Simulation summary

Cu3GeBr2F6 in C2/m by r²SCAN => d_NN(Ge–F) 1.81 angstrom, d_NN(Cu–F) 2.24 angstrom, d_NN(Cu–Br) 2.34 angstrom